Task: estimate the GGA-PBE result for Sc3InAlN5 in R3m (+2% uniaxial strain along [1-100]).
Answer: volume 11 Å³ per atom